Task: estimate the DD-PBE0 on HSE06 geometries result for a complex of a missing O atom and a Nb-for-Hf substitution (v_O–Nb_Hf) in monoclinic hafnium dioxide (charge +2, spin 1/2, on the O site with 3 Hf at a mean 2.08 Å, about C1 symmetry, nucleus: Hf with 6 O at 2.02 to 2.21 Å, 3.47 Å from the atom with the most spin).
Answer: net spin within the atom's Voronoi cell 0.109 electrons

Task: estimate the DD-PBE0 on HSE06 geometries result for Al on Si's site next to O on C's site in 4H-SiC (P63mc) (4H polytype, charge 0, spin 1/2, on the hexagonal site of C and the quasi-cubic site of Si, about C1 symmetry, nucleus: Si with 4 C at 1.87 to 1.89 Å, 2.9 Å from the atom with the most spin, the highest in isotropic coupling's size of 3 such).
Answer: net spin within the atom's Voronoi cell 0.030 electrons